Calculated properties

HISS run on interstitial H near the interface of SiO2 on the polar faces of GaN, N-face (000-1) GaN against SiO2, interface 2, 4.8 Å into the GaN, neighbours 1 N (charge +1) or 3 Ga (charge -1) (remark: one site in one model; a metastable level in HSE06; the same calculation in HSE06 missed its lab check) finished: transition level above valence band of GaN (0/-1) = 2.38 eV
TASK run on H interstitial near the Al2SiO5/GaN(0001) interface, 2.5 Å into the amorphous Al2SiO5 from interface 1, the Ga face, (0001), of GaN against Al2SiO5, bonded to 1 O at charge +1, bonded to 1 Al + 1 Si at charge -1 (remark: one site in one model; one charge is only metastable; the same calculation in HSE06 missed its lab check) finished: transition level above valence band of GaN (+1/0) = 4.89 eV
HSE06 run on N vacancy plus O close to the interface between Si3N4 and a polar face of GaN, 1.4 Å from the N-face GaN (000-1) interface (interface 2) into the amorphous Si3N4 (remark: one site in one model; one charge is only metastable; this method missed its lab check) finished: transition level above valence band of GaN (+1/0) = 3.68 eV